| Compound | Space group | Case | Functional | Remark | Specific surface energy [J m-2] |
|---|---|---|---|---|---|
| tetragonal MoCoNi2(100) surface | I4/mmm | 8.7 Å thin film | WC | doubtful: it includes the strain energy of another functional's geometry | 3.07 |